DFT results

## Ba1 N4 P1 Pa1 (P2₁/m)
DFT-r2SCAN results
P–N nearest-neighbor distance: 1.64 Å
Pa–N nearest-neighbor distance: 2.23 Å
Ba–N nearest-neighbor distance: 2.76 Å

## K4 Mn2 O7 (C2/m)
r2SCAN+U results
mean K Bader volume: 19.5 Å^3
mean Mn Bader volume: 7.9 Å^3
mean O Bader volume: 17.9 Å^3

## C₆H₂₂N₄O₁₆P₄Zn₄ (P1̄)
r2SCAN+rVV10 results
number of 2p electrons per carbon atom in filled states: 2.9
carbon 2p band centre (filled states only, valence band top at zero): -5.26 eV
number of 3p electrons per phosphorus atom in filled states: 1.1
phosphorus 3p band centre (filled states only, valence band top at zero): -4.88 eV
number of 2p electrons per oxygen atom in filled states: 5.1
oxygen 2p band centre (filled states only, valence band top at zero): -2.67 eV

## Al3 Fe1 Ge2 Ti3 (P6̄2m)
DFT-r2SCAN results
elastic tensor component C11: 216 GPa
elastic tensor component C12: 90.0 GPa
elastic tensor component C13: 76.3 GPa
elastic tensor component C33: 208 GPa
elastic tensor component C44: 97.9 GPa

## Ge2 Rh3 Y1 (P6₃/mmc)
DFT-r2SCAN results
Rh–Ge nearest-neighbor distance: 2.50 Å
Y–Rh nearest-neighbor distance: 2.97 Å

## Fe4 Si2 Tm1 (Pnnm)
DFT-r2SCAN results
Fe–Si nearest-neighbor distance: 2.35 Å
Tm–Si nearest-neighbor distance: 2.87 Å

## O3-LiCrO₂
r2SCAN+U shifted to the HSE06 gap results
static refractive index n(0): 2.02
optical dielectric constant: 4.07
589 nm refractive index: 2.06
long-wavelength Δn: 0.147
birefringence at a wavelength of 589 nm: 0.162
Abbe number: 36

## Cl6 Pd1 Zn2 (C2/c)
r2SCAN+rVV10 results
heat of formation: -1.14 eV per atom

## C1 Se5 Y6 (C2/m)
DFT-r2SCAN results
elastic tensor component C44: 63.5 GPa
elastic tensor component C55: 65.5 GPa
elastic tensor component C66: 49.7 GPa
elastic tensor component C15: -18.2 GPa
elastic tensor component C25: 17.9 GPa
elastic tensor component C35: 1.2 GPa

## Al1 Ni1 (C2/m)
DFT-r2SCAN results
mean Bader charge on nickel atoms: -1.81 e
mean Bader charge on aluminum atoms: 1.81 e

## Ba1 Bi2 O1 Sr3 (I4mm)
r2SCAN+rVV10 results
cell volume per atom: 32.6 A^3/atom

## Ag3 F12 K1 Rb4 (I4/mmm)
DFT-r2SCAN results
cell volume per atom: 17.6 A^3/atom

## Au1 Ga2 Ti3 (P4/mmm)
DFT-r2SCAN results
ρ × λ (worst axis): 21.2 ×10⁻¹⁶ Ω m²

## Ni1 Pt1 Sr1 (P6₃/mmc)
DFT-r2SCAN results
Ni–Pt nearest-neighbor distance: 2.39 Å
Sr–Ni nearest-neighbor distance: 3.24 Å

## Ag1 Cu1 Zn1 (P4/nmm)
DFT-r2SCAN results
heat of formation: -0.05 eV per atom

## Rh1 Si1 (P2₁/c)
DFT-r2SCAN results
Drude plasma energy ħΩ_p: 1.40 eV
RMS Fermi velocity: 3.78 ×10⁵ m/s
resistivity–mean free path product (ρλ): 98.0 ×10⁻¹⁶ Ω m²
lowest Drude plasma frequency: 1.20 eV
maximum plasma energy ħω_p: 1.64 eV
ρ × λ (best axis): 74.4 ×10⁻¹⁶ Ω m²
measured: Rh1 Si1 (phase not stated): plasma energy 1.4 eV (single crystal, unscreened, approximate, optical reflectivity)

## Cl6 K1 V1 Y1 (P3̄1c)
r2SCAN+U+rVV10 results
average spin moment per V atom including induced moments: 3 μ_B

## Ac1 I1 Te1 (Pmmn)
r2SCAN+rVV10 results
electron effective mass along the a axis: 0.43 m0
effective mass of electrons along the crystallographic c axis: 0.58 m0
electron effective mass along b: 1.5 m0

## Mn2 Rh1 Si1 (I4̄m2)
DFT-r2SCAN results
reflectance at a wavelength of 450 nm: 51 %
reflectance at a wavelength of 550 nm: 53 %
reflectance at a wavelength of 633 nm: 54 %
reflectance at a wavelength of 650 nm: 54 %

## C₄H₉N₄Sb (P1̄)
r2SCAN+rVV10 results
elastic tensor component C24: -0.1 GPa
elastic tensor component C25: 0.5 GPa
elastic tensor component C26: 1.8 GPa
elastic tensor component C34: 0.2 GPa
elastic tensor component C35: 2.0 GPa
elastic tensor component C36: -1.7 GPa

## CsAgYBr6 (C2)
r2SCAN+rVV10 results
cell volume per atom: 38.7 A^3/atom

## Cu1 Mn1 Pt1 Rh1 (Pmmm)
DFT-r2SCAN results
bandgap calculated with spin–orbit coupling (SOC): 0.00 eV

## Br8 Hg1 Tl2 U1 (P2/m)
r2SCAN+U shifted to the HSE06 gap results
refractive index for 589 nm light polarised at an angle of 38° to the a-axis: 1.90
nb(589 nm): 1.96
principal index of refraction at λ = 589 nm with vibration direction 42° from c: 2.03

## Fe1 Mo4 Nb5 (P4/mmm)
DFT-r2SCAN results
remark: metallic, and in good metals electrons carry most of the heat
K/μ: 2.92
longitudinal sound velocity vL: 5.77 km/s
transverse wave speed cT: 2.80 km/s
average sound speed v_avg: 3.14 km/s
θD: 369 K
minimum lattice thermal conductivity: 0.98 W/m-K